| formula | system | method | remark | quadrupole coupling C_Q of ⁶⁷Zn [MHz] |
|---|---|---|---|---|
| low-density a-InGaZnO₄ (ρ = 5.53 g/cm³) | Zn atom (bonded to 4 O; to 5 O without the defect; 3.45 Å from the defect) at interstitial H (charge -1; as H on metal; nearest metals Zn at 1.7 Å, Zn at 1.7 Å, Ga at 3.3 Å, Zn at 3.5 Å and In at 3.7 Å) | LAK on r2SCAN geometries | such values missed their lab check; a learned potential made the glass; usually not the lowest form at this charge | -23.9 |